Calculated properties

Formula, System, Theory, Remark, Thermodynamic transition level ε(+1/0) relative to the valence band maximum of amorphous InGaZnO₄ [eV]
Ga vacancy with added 3 H near the interface of amorphous SiO2 on amorphous InGaZnO4 (model 2), 2.4 Å from interface 1 on the amorphous InGaZnO₄ side, TASK, one site in one model; one charge is only metastable; the glass itself may hold the carrier; includes a wider rearrangement of the stack; the same calculation in HSE06 missed its lab check, -0.92